Simulation summary

vanadium(IV) fluoride (P2₁/c), start: r²SCAN
functional: G₀W₀@r2SCAN
fundamental gap from single-shot GW on top of r²SCAN: 3.97 eV
minimum direct quasiparticle gap within a single spin channel (G_0W_0, r²SCAN starting point): 4.02 eV
CBM spin splitting (G0W0, r²SCAN starting point): 0.00 eV
spin splitting ΔE_VBM (G₀W₀/r²SCAN): 0.00 eV

MnTiO4 (P-421m), start: r²SCAN
functional: G₀W₀@r2SCAN
fundamental gap from single-shot GW on top of r²SCAN: 2.12 eV
minimum direct quasiparticle gap within a single spin channel (G_0W_0, r²SCAN starting point): 2.32 eV
CBM spin splitting (G0W0, r²SCAN starting point): 0.00 eV
spin splitting ΔE_VBM (G₀W₀/r²SCAN): 0.00 eV